First-principles data

low-density amorphous structure of InGaZnO4 at 5.24 grams per cubic centimetre, O atom (bonded to 2 In and 1 Zn; 3.64 Å from the defect) at interstitial H (charge +1; as a hydroxyl; nearest metals Ga at 2.3 Å, Zn at 2.5 Å, In at 2.6 Å, Ga at 2.8 Å and Zn at 3.4 Å) / r²SCAN (remark: such values missed their lab check; a learned potential made the glass; includes a lasting rearrangement of the glass) / C_Q (e²qQ/h) of ¹⁷O 4.19 MHz / ηQ 0.15